Task: estimate the EAM (force field) result for FeCo5Pd (11-20) (R3m) (d_slab = 5.1 Å).
Answer: specific surface energy 2.0 J/m2

Task: estimate the HISS result for the (010) surface of LaYPt2 (Amm2) (7.6 Å film) (remark: doubtful: it includes the strain energy of another functional's geometry).
Answer: specific surface energy 1.2 J/m2

Task: estimate the r2SCAN meta-GGA result for the (100) surface of Sr2ScO3F (P4/nmm) (10.1 Å film).
Answer: specific surface energy 0.9 J/m2

Q: What does DFT (PBEsol) give for SrMg2O3 (100) (Immm) (d_slab = 8.3 Å)?
A: The specific surface energy is 1.5 J/m2.